DFT results

Zr$_3$SiO$_8$ (I$\bar{4}$2m), substitutional F on the O site (F$_{\mathrm{O}}$) (4-fold site), substituted fraction x = 1/32
functional: SevenNet-0 (machine-learned potential)
substitutional energy: -0.1 eV

Ni2Se3S (C2/m)
functional: rVV10
ΔE$_f$: -0.3 eV/atom

6R-TaSe2 (R3m), Si substituting for Se (site 3 of 4), 1 in 16
functional: vdW-DF2
N(E) within ~0.4 eV of E$_F$: 0.495 states/eV per atom

ZrMoN2 (P31m), neutral Zr-on-Mo antisite (6-fold site), 36-atom cell, from the pure elements
functional: DFT-r2SCAN
formation enthalpy: -2.6 eV

Ti2Ni2Sn (P42/mnm), neutral Sn vacancy, 40-atom cell, from the pure elements
functional: DFT-HSE06
remark: doubtful: it includes the strain energy of another functional's geometry
formation enthalpy: 3.7 eV

Cu2ZnGaTe4 (I-42m), Mn substituting for Cu, 1 in 8
functional: DFT-r2SCAN
substitutional energy: -0.9 eV

Zr-Pt-Ga compound Zr$_2$PtGa$_3$ (P6$_3$/mmc), neutral Pt vacancy (V$_{\mathrm{Pt}}$), 36-atom cell, μ$_i$ = μ$_i$(pure element)
functional: r²SCAN+SOC
remark: doubtful: it includes the strain energy of another functional's geometry
formation enthalpy: 3.0 eV

yttrium thallium bismuth sulfide YTl$_2$BiS$_4$ (P2/m), neutral Bi-on-Tl antisite (Bi$_{\mathrm{Tl}}$) (site 1 of 2), 32-atom cell, μ$_i$ = μ$_i$(pure element)
functional: DFT-HSE06
remark: doubtful: it includes the strain energy of another functional's geometry
formation enthalpy: 2.3 eV

silver technetium iodide Ag$_2$TcI$_6$ (R$\bar{3}$), neutral Li at an interstitial site (Li$_{\mathrm{i}}$), calculated in a cell of 36 atoms
functional: rVV10
N(E) within ~0.4 eV of E$_F$: 0.811 states/eV per atom

CoPdSi4 (R-3m), (11-20) surface, 5.8 Å film
functional: DFT-r2SCAN
calculated energy gap: 0.0 eV

Zr-Ti-Pd compound ZrTiPd (P4/mmm), (101) slab, 12.2 Å thick film
functional: DFT (LDA)
remark: doubtful: it includes the strain energy of another functional's geometry
surface energy per unit area: 2.2 J m-2

Y$_6$C$_3$Se$_2$ (C2/m), neutral B at an interstitial site (B$_{\mathrm{i}}$), calculated in a cell of 33 atoms
functional: HSEsol
N(E) within ~0.4 eV of E$_F$: 0.326 states/eV per atom

zirconium niobium carbide Zr$_4$NbC$_5$ (I4/mmm), substitutional W on the Zr site (W$_{\mathrm{Zr}}$) (site 2 of 2), 25% W substitution
functional: SCAN+rVV10
N(E) within ~0.4 eV of E$_F$: 0.306 states/eV per atom

magnesium silver fluoride Mg$_2$AgF$_5$ (Cmcm), neutral O at an interstitial site (O$_{\mathrm{i}}$), 48-atom cell, μ$_i$ = μ$_i$(pure element)
functional: DFT-r2SCAN
formation enthalpy: 2.4 eV

calcium iridium rhodium oxide Ca$_2$IrRhO$_6$ (C2/m)
functional: DFT-PBEsol
ΔE$_f$: -1.8 eV/atom

cesium lanthanum telluride CsLaTe$_2$ (R$\bar{3}$m), (11$\bar{2}$0) slab, 11.7 Å thick film
functional: GAM
electron affinity (EA): 2.9 eV

Mn-Co-Pt compound Mn$_6$Co$_5$Pt (Immm), (001) slab, 6.1 Å thick film
functional: HISS
remark: doubtful: it includes the strain energy of another functional's geometry
surface energy per unit area: 1.0 J m-2

scheelite-type LuVO$_4$, (101) slab, 4.5 Å thick film
functional: DFT-HSE06
VBM depth below vacuum: 8.1 eV

rock-salt GaTe, substitutional Bi on the Ga site (Bi$_{\mathrm{Ga}}$), substituted fraction x = 1/27
functional: DFT (LDA)
remark: doubtful
substitutional energy: 0.5 eV

AlPS3Se (P1), Br substituting for S (site 2 of 3), 1 in 18
functional: DFT-HSE06
calculated largest gap near E$_F$: 1.319 eV
calculated HOMO-LUMO energy gap ΔE$_{HL}$: 1.319 eV
total magnetic moment per cell: 1 μB
largest local spin magnetic moment μ$_{spin}$: 0.254 μB

Pb$_3$SnS$_2$Se$_2$ (P4/mmm), (110) slab, 14.9 Å thick film
functional: DFT (LDA)
VBM depth below vacuum: 4.2 eV

lanthanum molybdenum oxide La$_3$MoO$_6$ (R$\bar{3}$), neutral Cu at an interstitial site (Cu$_{\mathrm{i}}$), calculated in a cell of 40 atoms
functional: DFT-r2SCAN
remark: not the ground state; doubtful: two programs disagree under PBEsol
total magnetic moment per cell: 11 μB

lithium nitride LiN$_3$ (R$\bar{3}$m), (11$\bar{2}$0) slab, 6.5 Å thick film
functional: DFT-PBEsol
electron affinity (EA): 2.2 eV

GeBi4Te7 (P-3m1), Y substituting for Bi (site 2 of 2), 1 in 16
functional: MACE-MPA-0 (machine-learned potential)
remark: doubtful: it includes the strain energy of another functional's geometry
substitutional energy: -2.7 eV